First-principles data

| Compound | Theory | Surface energy [J/m2] |
|---|---|---|
| HP3-silicon disulfide (110) surface | r2SCAN+rVV10 | 0.80 |